| formula | system | functional | remark | result |
|---|---|---|---|---|
| CHOH adsorbed on Mo(110) precovered with 1.1 PhMe per nm² | cell cross-section 1.75 nm^2 | rev-vdW-DF2 | this method missed its lab check on clean surfaces | formation energy taking CH4(g), H2O(g) and H2(g) as reference states 1.08 eV |
| dissociation of adsorbed Ni(CH2CHCH2)2 into adsorbed Ni(CH2CHCH2)(CH2CCH2) and adsorbed H on Ni-terminated δ-Ni2Si(100), axes ordered b < a < c, at a SiCl precoverage of 8.6 nm⁻² | cell cross-section 1.05 nm^2 | r2SCAN+rVV10//rev-vdW-DF2 | the same calculation in rev-vdW-DF2 missed its lab check on clean surfaces' barriers; the layer has a lower arrangement that the search missed; the surface itself rearranges; the layer rearranges into a higher form than its reference, and a lower one may exist; the barrier may be too low, as DFT didn't follow the whole path | reaction barrier measured from the adsorbed reactant 5.09 eV; apparent activation energy relative to the gas-phase reactant 4.55 eV |
| Si(110) slab with H atoms on the remaining surface sites | loss peak (mostly the umbrella of CH3 bonded to Ge) in the infrared difference spectrum (after less before, reacting groups only, field normal to the surface, 20 cm-1 line width) of the step CH3* + H* → CH4(g) (at two bonded surface atoms (Ge-CH3 and Ge-H)), supercell cross-section 1.3 nm² | r2SCAN+rVV10 | the product may have lower forms | wave number (harmonic) 1230 1/cm |
| gaseous Al(N(CH3)2)2(Me-amd) | 10 Pa in 100 Pa of N2, Me-amd: N,N'-dimethylacetamidinate | unimolecular rate theory on CCSD(T)//PBE0-D3(BJ) | the same calculation in ωB97M-V missed its lab check on main-group rates | log10 k_uni (k_uni in s⁻¹, summed over all one-step decomposition channels) at 400 °C -1.7 |